Computed values

1. MgNiSi (space group Pnma), (010) surface, 4.0 Å film: r2SCAN average DOS within approximately ±0.2 eV of the Fermi level 0.465 states/eV per atom
2. rhombohedral ordered ZnIn$_{0.5}$Al$_{1.5}$O$_{4}$ (space group R-3m, no. 166), neutral Al antisite on the Zn site (AlZn), 28-atom simulation cell, with respect to the elemental phases: HSE06 (remark: doubtful: it includes the strain energy of another functional's geometry) defect formation energy -0.49 eV
3. tetragonal Cs$_{2}$AuMnBr$_{6}$(100) surface (space group I4/mmm, no. 139), 11.6 Å thick film: r2SCAN+rVV10 maximum atom-resolved spin moment 3.974 μB
4. monoclinic Hf$_{4}$NbCN$_{4}$ (space group Cm, no. 8), neutral O interstitial defect ($\mathrm{O_{i}}$), 30-atom simulation cell, with respect to the elemental phases: MS-PBEl (remark: doubtful: it includes the strain energy of another functional's geometry) defect formation energy -0.32 eV
5. AgCoCl3 (space group Cmc21): PET-OMat-S+D3(BJ) (machine-learned potential) (remark: not the ground state) formation enthalpy -0.71 eV per atom
6. cubic Fr$_{2}$SiCl$_{6}$ (space group Fm-3m, no. 225), substitutional Se on the Cl site (SeCl), 1 out of 24: r2SCAN+D3(BJ) net spin magnetisation per cell 1 μB, maximum atom-resolved spin moment 0.514 μB
7. tetragonal HfTa$_{4}$Ir$_{5}$(110) surface (space group P4/mmm, no. 123), 8.1 Å thick film: r2SCAN+SOC work function Φ 4.47 eV
8. Cu3Au-type PdCu$_{3}$, substitutional Hf on the Pd site (HfPd), 1 out of 8: HISS average DOS within approximately ±0.4 eV of the Fermi level 0.235 states/eV per atom
9. monoclinic Li$_{2}$H$_{8}$AsPC$_{2}$O$_{6}$ (space group P2$_{1}$, no. 4): r2SCAN+D3(BJ) formation enthalpy -1.19 eV per atom
10. orthorhombic GeSi$_{3}$C$_{3}$Sn (space group Amm2, no. 38), substitutional B on the C site (BC) (4-fold site), 1 out of 12: PBEsol substitution energy E$_{sub}$ -0.22 eV
11. hexagonal Ta$_{3}$ZnC$_{2}$ (space group P6$_{3}$/mmc, no. 194), substitutional Zr on the Ta site (ZrTa) (6-fold site), 1 out of 24: r2SCAN+SOC average DOS within approximately ±0.4 eV of the Fermi level 0.366 states/eV per atom
12. orthorhombic TiCoAl (space group Cmcm, no. 63), neutral Al monovacancy (VAl), 36-atom host supercell: r2SCAN average DOS within approximately ±0.4 eV of the Fermi level 0.775 states/eV per atom
13. orthorhombic Pd (palladium) (space group Cmcm, no. 63): r2SCAN a 2.761 Å, lattice parameter b 4.761 Å, c lattice constant 9.098 Å, volumetric mass density 11.82 g/cm^3, mean nearest-neighbor separation 2.752 Å, mean separation ⟨d⟩ between palladium and its 12 closest neighbors 2.765 Å [observed: Pd (Fm-3m): density 12 g/cm³ (near STP)]
14. Cd3Sn2PbAs3Sb3 (space group Cm): sX-LDA calculated energy band gap 0.00 eV
15. orthorhombic Ag$_{3}$NbSe$_{2}$Te$_{2}$ (space group Cmm2, no. 35), neutral Nb antisite on the Te site (NbTe), 32-atom host supercell: HISS calculated largest spacing between adjacent energy levels near the Fermi level 0.897 eV, calculated energy gap between occupied and unoccupied states 0.897 eV, net spin magnetisation per cell 3 μB, maximum atom-resolved spin moment 2.176 μB
16. monoclinic Ca$_{2}$PbBr$_{6}$ (space group C2/m, no. 12), two-dimensional (2D) nanosheet, 1-layer: r2SCAN+D3(BJ) average electron effective mass 0.71 m₀
17. monoclinic SnGe$_{6}$Se$_{3}$Te$_{4}$ (space group Cm, no. 8), substitutional Al on the Sn site (AlSn), 1 out of 4: PBEsol substitution energy E$_{sub}$ 0.25 eV
18. hexagonal IrCo$_{2}$Ni(11-20) surface (space group P-6m2, no. 187), 6.5 Å thick film: r2SCAN calculated energy band gap 0.00 eV
19. monoclinic CdHg$_{2}$Te$_{3}$ (space group Cc, no. 9): HSE06 (remark: doubtful: it includes the strain energy of another functional's geometry) formation enthalpy -0.39 eV per atom
20. CsRb3Zn2Sn2 (space group Pm): r2SCAN a 6.882 Å, lattice parameter b 6.805 Å, c lattice constant 7.359 Å
21. rhombohedral ordered Sr$_{0.5}$Ca$_{0.5}$TiF$_{6}$ (space group R-3m, no. 166): r2SCAN+D3(BJ)-ATM formation enthalpy -3.90 eV per atom
22. tetragonal LaPd$_{2}$GeSb(110) surface (space group P4/nmm, no. 129), 4.5 Å thick film: HSE06 (remark: doubtful: it includes the strain energy of another functional's geometry) E$_{surf}$ 1.03 J/m²
23. tetragonal Ca$_{2}$Ni$_{3}$ZnSi$_{4}$ (space group P-4m2, no. 115), neutral Si monovacancy (VSi) (site 3 of 3), 30-atom host supercell: r2SCAN average outward breathing displacement of the defect's nearest neighbours -0.025 Å, largest displacement of a host atom 0.462 Å
24. BaNbRhAs2 (space group I-4m2): WC average DOS within approximately ±0.2 eV of the Fermi level 0.822 states/eV per atom